Computed values

With PET-OMat-S (machine-learned potential), we obtain for H_i (q = 0) in TiNi4Au (No. 216) (24-atom cell, chemical potentials of the pure elements) an E_f of 0.22 eV.